Calculations on Co at the coincidence interface of Mo(110) with Si-terminated 3C-SiC(111) (one solute atom per 0.84 nm², matched at 6:5 surface cells, rotated by 19.5°, SiC strained by 2.3% and 0.2%) with r2SCAN (remark: not checked against measurements; an idealized interface, with no sites tried inside the SiC) yield a segregation energy from a substitutional site in bulk Mo (negative if bound) (most stable site) of -0.39 eV.

With r2SCAN, we obtain for Cu at the Σ11 (113)[11̄0] symmetric tilt grain boundary in bcc Mo (substituting on the most open Mo site, one solute atom per 0.99 nm²) (remark: this method missed its lab check) a segregation energy from a substitutional site in bulk Mo (negative if bound) of -0.29 eV.

Calculations on Pd at the coincidence interface of Mo(110) with Ti-terminated TiN(111) (substituting on the most open Mo site, one solute atom per 0.98 nm², matched at 14:13 surface cells, rotated by 0.8°, TiN strained by 0.2% and -2.7%) with r2SCAN (remark: not checked against measurements; an idealized interface, with no sites tried inside the TiN) yield a segregation energy from a substitutional site in bulk Mo (negative if bound) of -0.69 eV.

With r2SCAN, we obtain for Si at the Mo(110)/TaN(0001) coincidence interface with N-terminated WC-type TaN (substituting on the most open Mo site, one solute atom per 1.05 nm², matched at 15:14 surface cells, rotated by 0.4°, TaN strained by 1.4% and -0.7%) (remark: not checked against measurements; an idealized interface, with no sites tried inside the TaN) a segregation energy from a substitutional site in bulk Mo (negative if bound) of -0.14 eV.

Calculations on the Ar impurity at the Mo(110)/bcc-Ta(110) coincidence-site-lattice interface (one solute atom per 0.63 nm², matched at 9:8 surface cells, rotated by 19.5°, Ta strained by 1.1% and 1.1%) with RPBE (remark: not checked against measurements; an idealized interface, with no sites tried inside the Ta; an atom of the conductor has entered the other material) yield a segregation energy from a substitutional site in bulk Mo (negative if bound) (most stable site) of -1.10 eV.

With r2SCAN, we obtain for Hf at the coincidence interface of Mo(110) with β-Si3N4(0001) (substituting on the most open Mo site, one solute atom per 1.05 nm², matched at 15:2 surface cells, rotated by 19.5°, Si3N4 strained by 3.6% and 1.5%) (remark: not checked against measurements; an idealized interface, with no sites tried inside the Si3N4) a segregation energy from a substitutional site in bulk Mo (negative if bound) of -1.15 eV.

With r²SCAN+rVV10, we obtain for Zn at the coincidence interface of Mo(110) with two sheets of graphene (substituting on the most open Mo site, one solute atom per 1.12 nm², matched at 16:22 surface cells, rotated by 6.2°, graphene strained by -0.1% and -2.6%) (remark: not checked against measurements; an idealized interface, with no sites tried inside the graphene) a segregation energy from a substitutional site in bulk Mo (negative if bound) of -1.00 eV.